Calculated properties

Within r²SCAN, SrAg2Sn2 (space group I4/mmm, #139) is found to have a ρ_calc of 7.00 g/cm³, an E_hull (compound itself excluded from the hull) of -15 meV atom⁻¹ and a DOS at the Fermi level of 0.31 per eV per atom.

Ba8Fe8O21 (space group P1, #1) was studied in r²SCAN+U, where its ρ_calc equals 5.87 g/cm³ and its E_hull (compound itself excluded from the hull) equals 22 meV atom⁻¹.

Within r²SCAN, alpha-Zr2O(PO4)2 (space group C2/m) is found to have a ρ_calc of 3.72 g/cm³, an E_hull (compound itself excluded from the hull) of -25 meV atom⁻¹ and an E_coh per atom of 6.45 eV per atom.

Within r²SCAN, Ti2Cr2C3 (space group C2/m, #12) is found to have a ρ_calc of 5.32 g/cm³, an E_hull (compound itself excluded from the hull) of 27 meV atom⁻¹, an E_coh per atom of 6.13 eV per atom and a DOS at the Fermi level of 0.44 per eV per atom.

La2(CN2)NCl (space group Cmmm, #65) was studied in r²SCAN, where its ρ_calc equals 4.77 g/cm³, its E_hull (compound itself excluded from the hull) equals -94 meV atom⁻¹ and its E_coh per atom equals 6.05 eV per atom.

Within r²SCAN, LiBeAs (space group P4/nmm, #129) is found to have a ρ_calc of 3.49 g/cm³, an E_hull (compound itself excluded from the hull) of -113 meV atom⁻¹ and an E_coh per atom of 3.33 eV per atom. As measured, LiBeAs (P4/nmm) has a density of 3.41 g/cm³ (ZrSiS type, single crystal).

Within r²SCAN, CrB-type ScSi (space group Cmcm) is found to have a ρ_calc of 3.35 g/cm³, an E_hull (compound itself excluded from the hull) of -78 meV atom⁻¹, an E_coh per atom of 5.22 eV per atom and a DOS at the Fermi level of 0.49 per eV per atom. Experimentally, it has a density of 3.363 g/cm³ (X-ray).

Ti2GeO6 (space group P-31m, #162) was studied in r²SCAN, where its ρ_calc equals 5.00 g/cm³, its E_hull (compound itself excluded from the hull) equals 135 meV atom⁻¹ and its E_coh per atom equals 6.05 eV per atom.

Within r²SCAN+rVV10, Ni4InSb (space group Cmcm) is found to have a ρ_calc of 9.41 g/cm³, an E_hull (compound itself excluded from the hull) of 21 meV atom⁻¹, an E_coh per atom of 4.33 eV per atom and a DOS at the Fermi level of 0.54 per eV per atom.

Within r²SCAN+rVV10, In3TeSe3 (space group C2/m) is found to have a ρ_calc of 6.01 g/cm³, an E_hull (compound itself excluded from the hull) of 31 meV atom⁻¹ and an E_coh per atom of 3.23 eV per atom.

infinite-layer CaCuO2 was studied in r²SCAN, where its ρ_calc equals 4.84 g/cm³, its E_hull (compound itself excluded from the hull) equals 8 meV atom⁻¹ and its E_coh per atom equals 4.92 eV per atom.

Ni7Sn8 (space group P2/m) was studied in r²SCAN, where its ρ_calc equals 8.84 g/cm³, its E_hull (compound itself excluded from the hull) equals 15 meV atom⁻¹, its E_coh per atom equals 4.09 eV per atom and its DOS at the Fermi level equals 0.35 per eV per atom.

Ba3V2O8 (space group R-3m) was studied in r²SCAN, where its ρ_calc equals 5.16 g/cm³, its E_hull (compound itself excluded from the hull) equals -141 meV atom⁻¹ and its E_coh per atom equals 6.08 eV per atom. In the lab, Ba3V2O8 (R-3m) shows a density of 5.2 g/cm³ (Sr3(PO4)2 type, single crystal, X-ray density, X-ray diffraction).

lithium metavanadate (space group P2_1/c, #14) was studied in r²SCAN, where its ρ_calc equals 3.02 g/cm³, its E_hull (compound itself excluded from the hull) equals -8 meV atom⁻¹ and its E_coh per atom equals 5.49 eV per atom. Experiment gives LiVO3 (C2/c) a density of 3.005 g/cm³ (single crystal, Archimedes).

Sr3Sc4O9 (space group R3) was studied in r²SCAN, where its ρ_calc equals 4.45 g/cm³, its E_hull (compound itself excluded from the hull) equals 39 meV atom⁻¹ and its E_coh per atom equals 6.47 eV per atom.

Within r²SCAN, Zn4TeSe3 (space group I-42m) is found to have a ρ_calc of 5.39 g/cm³, an E_hull (compound itself excluded from the hull) of 15 meV atom⁻¹ and an E_coh per atom of 2.73 eV per atom.

Cs2Th2S5 (space group Cmce, #64) was studied in r²SCAN+rVV10, where its ρ_calc equals 5.67 g/cm³, its E_hull (compound itself excluded from the hull) equals -19 meV atom⁻¹ and its E_coh per atom equals 5.38 eV per atom.

Nb2Cr2C3 (space group C2/m) was studied in r²SCAN, where its ρ_calc equals 6.94 g/cm³, its E_hull (compound itself excluded from the hull) equals -7 meV atom⁻¹, its E_coh per atom equals 6.46 eV per atom and its DOS at the Fermi level equals 0.31 per eV per atom.

Within r²SCAN, Ti3W2MoB4 (space group Amm2, #38) is found to have a ρ_calc of 9.48 g/cm³, an E_hull (compound itself excluded from the hull) of 31 meV atom⁻¹, an E_coh per atom of 6.73 eV per atom and a DOS at the Fermi level of 0.26 per eV per atom.

Sr2Ru3O8 (space group C2/m) was studied in r²SCAN, where its ρ_calc equals 5.60 g/cm³, its E_hull (compound itself excluded from the hull) equals 39 meV atom⁻¹ and its E_coh per atom equals 5.29 eV per atom.

Within r²SCAN+rVV10, Ba2Pd (space group Pnma, #62) is found to have a ρ_calc of 5.78 g/cm³, an E_hull (compound itself excluded from the hull) of 54 meV atom⁻¹, an E_coh per atom of 3.33 eV per atom and a DOS at the Fermi level of 0.80 per eV per atom.

Sr3Ga2As4 (space group C2/c, #15) was studied in r²SCAN+rVV10, where its ρ_calc equals 4.86 g/cm³, its E_hull (compound itself excluded from the hull) equals -7 meV atom⁻¹ and its E_coh per atom equals 3.74 eV per atom. In experiments on it, the density is 4.847 g/cm³ (single crystal, 200 K, calculated from X-ray cell).

smirnite (Bi2O2(TeO3)) was studied in r²SCAN+D4, where its ρ_calc equals 7.90 g/cm³ and its E_hull (compound itself excluded from the hull) equals -18 meV atom⁻¹. In the lab, Bi2O2(TeO3) (Aem2) shows a density of 7.78 g/cm³ (smirnite, specific gravity).

SrV3O7 (space group Pmmn, #59) was studied in r²SCAN, where its ρ_calc equals 3.93 g/cm³, its E_hull (compound itself excluded from the hull) equals 19 meV atom⁻¹ and its E_coh per atom equals 6.08 eV per atom.

Cu2Ga2TeSe3 (space group C2) was studied in r²SCAN, where its ρ_calc equals 5.67 g/cm³, its E_hull (compound itself excluded from the hull) equals 14 meV atom⁻¹ and its E_coh per atom equals 3.42 eV per atom.

Co9Ge4H2 (space group Fmm2, #42) was studied in r²SCAN, where its ρ_calc equals 8.46 g/cm³, its E_hull (compound itself excluded from the hull) equals 192 meV atom⁻¹, its E_coh per atom equals 4.05 eV per atom and its DOS at the Fermi level equals 0.46 per eV per atom.

ScNi4As2 (space group P4_2/mnm, #136) was studied in r²SCAN, where its ρ_calc equals 7.75 g/cm³, its E_hull (compound itself excluded from the hull) equals -19 meV atom⁻¹, its E_coh per atom equals 4.66 eV per atom and its DOS at the Fermi level equals 0.63 per eV per atom.

BaSrPb2O6 (space group Pmc2_1, #26) was studied in r²SCAN, where its ρ_calc equals 7.97 g/cm³, its E_hull (compound itself excluded from the hull) equals 9 meV atom⁻¹ and its E_coh per atom equals 4.57 eV per atom.

Within r²SCAN+rVV10, Zr5Sn3 (space group P6_3/mcm, #193) is found to have a ρ_calc of 7.47 g/cm³, an E_hull (compound itself excluded from the hull) of -30 meV atom⁻¹, an E_coh per atom of 5.71 eV per atom and a DOS at the Fermi level of 0.48 per eV per atom.

YTiNi (space group P4/nmm, #129) was studied in GGA-PBEsol, where its ρ_calc equals 5.76 g/cm³, its E_hull (compound itself excluded from the hull) equals -17 meV atom⁻¹ and its DOS at the Fermi level equals 0.97 per eV per atom.

magnesium silicide (space group Fm-3m, #225) was studied in r²SCAN, where its ρ_calc equals 2.01 g/cm³, its E_hull (compound itself excluded from the hull) equals -87 meV atom⁻¹ and its E_coh per atom equals 2.90 eV per atom. Experimentally, Mg2Si (Fm-3m) has a density of 1.94 g/cm³ (fluorite, 293 K).

Within r²SCAN+rVV10, Ca4Bi3 (space group I-43d, #220) is found to have a ρ_calc of 5.93 g/cm³, an E_hull (compound itself excluded from the hull) of 0 meV atom⁻¹, an E_coh per atom of 3.39 eV per atom and a DOS at the Fermi level of 0.72 per eV per atom.